DFT results

Pd12InPb3 (Im-3m); PBEsol (remark: doubtful); density of states within about 0.4 eV of the Fermi level: 0.401 states/eV per atom
Pb₄SnS₂Se₃ (R-3m, No. 166); PBE (remark: doubtful: the gap is so narrow that the bands may be inverted); hole mass (harmonic mean over directions): 0.109 m_e